At the transition-state theory on r2SCAN+rVV10 (no better than guessing on published processes) level, the initial uptake of HfCl4 after the inhibitor bis(dimethylamino)dimethylsilane (100 Pa; a layer with a one-molecule gap in each cell wherever it stays) on bare Cu(111) as against amorphous HfO2 with 6.7 × 10¹⁴ OH/cm² (at 10 Pa precursor) (remark: this method missed its lab check on sticking probabilities; first steps on ideal surfaces, not a film's selectivity; one patch of a glass that a learned potential made; the limits are for a further step that takes 1 s or no time; this approach missed its lab check on selectivity; uptake on HfO2 may be too high) shows a lower limit of log10 of the uptake rate on Cu(111) over that on HfO2 (150 °C) of -3.0, a lower limit of log10 of the uptake rate on Cu(111) over that on HfO2 (250 °C) of -5.5, a lower limit of log10 of the uptake rate on Cu(111) over that on HfO2 (350 °C) of -7.2, a upper limit of log10 of the uptake rate on Cu(111) over that on HfO2 (150 °C) of 0.0, a upper limit of log10 of the uptake rate on Cu(111) over that on HfO2 (250 °C) of 0.0 and a upper limit of log10 of the uptake rate on Cu(111) over that on HfO2 (350 °C) of 0.0.